1. Co (P6_3/mmc, #194), unsupported 0.74-nm-thick nanosheet with (11-20) faces, made, 6 atomic layers: r2SCAN on rescaled PBEsol geometries maximum atomic magnetic moment 2.03 μ_B, min. on-site moment μ_min (negative if antiparallel to μ_max) 1.79 μ_B, sum of local magnetic moments per 12-atom cell 22.68 μ_B